Simulation summary

the study of a defect in HSE06 (with r²SCAN+rVV10's lattice and size correction) run on ZrSnO₃ (zirconium tin oxide) (R3̄, #148), scandium-on-tin substitution (ScSn) finished: donor level below the CBM (HSE06) = 0.66 eV, ionisation energy of the defect's deepest level with respect to the nearer band edge (HSE06) = 0.66 eV
r²SCAN run on PrMo₂Si₂C (P4/mmm, #123), (001) facet finished: r2SCAN-calculated oxygen adsorption energy ΔE_O = -1.99 eV, r2SCAN-calculated nitrogen adsorption energy ΔE_N = -1.00 eV, nitrogen adsorption energy minus oxygen adsorption energy with the r2SCAN meta-GGA functional = 0.995 eV
rev-vdW-DF2 run on Sn₂Te₃ (tin telluride) (R3̄m, #166) finished: ρ = 6.50 g/cc, signed distance to the hull of all other phases (positive above) = 33 meV/atom, DOS at EF = 0.50 per eV per atom
r²SCAN run on Mg₆PtAg₅ intermetallic (Cmmm, #65), (100) facet finished: E_surf = 0.98 J m⁻²
r²SCAN run on alpha-Ga₄GeO₈ finished: enthalpy of formation = -2.02 eV per atom
PBEsol run on NiOsSb₆ (nickel osmium antimonide) (C2/m, #12) finished: net magnetization = 0.00 μB per atom
HSE06 run on GeV₂O₆ (P1̄, #2) (remark: the magnetic order is undecided) finished: highest magnetic moment on any atom = 0.77 μ_B, μ0M = 0.25 T, E(lowest non-FM order) − E(FM) = 0.0 meV per magnetic atom
DD-RSH-CAM, as a correction to r²SCAN+rVV10 run on InSiSe₃ (P3̄1m, #162), (0001) facet finished: E_vac − E_VBM (DD-RSH-CAM) = 6.45 eV, electron affinity χ calculated with DD-RSH-CAM = 4.55 eV
r²SCAN run on YZn₈Ti₇F₄₈ (yttrium zinc titanium fluoride) (R3̄, #148) finished: V/N = 13.1 Å³ per atom
r²SCAN run on wurtzite-derived cadmium germanium nitride finished: hydrogenic donor binding energy = 17.1 meV, effective Bohr radius of a hydrogenic donor = 37.0 Å, static relative permittivity εr screening a point charge = 11.4
r²SCAN run on mullite-type BiMn₂O₅ finished: ρ = 7.17 g/cc, signed distance to the hull of all other phases (positive above) = -62 meV/atom, crystal binding energy relative to isolated atoms = 4.74 eV per atom [experiment: density 7.33 g/cm³ (pycnometry)]
HSE06 run on Cs₂Sn₂O₃ (cesium tin oxide) (Pnma, #62) finished: calculated Eg^dir = 3.43 eV, calculated Eg (with SOC) = 3.41 eV
PBEsol run on Mo₄N₃ (molybdenum nitride) (Imm2, #44), (110) facet finished: E_surf = 2.66 J m⁻²
r²SCAN run on defect chalcopyrite zinc gallium telluride finished: enthalpy of formation = -0.47 eV per atom
r²SCAN run on Zr₅CuBi₃ intermetallic (P6₃/mcm, #193) finished: enthalpy of formation = -0.48 eV per atom
r²SCAN+rVV10 run on AgSb₂Te₄ (R3̄m, #166), (0001) facet finished: work function Φ = 4.93 eV